Crystal  System  Theory  Remark  ¹⁷O quadrupolar coupling constant C_Q [MHz]
low-density amorphous structure of InGaZnO₄ at 4.75 grams per cubic centimetre  O atom (bonded to 2 In, 1 Ga and 1 Zn at 1.90 to 2.22 Å), sample 5, generated by quenching, no defect introduced  HSE06 on r2SCAN geometries  such values missed their lab check; a learned potential made the glass  -1.94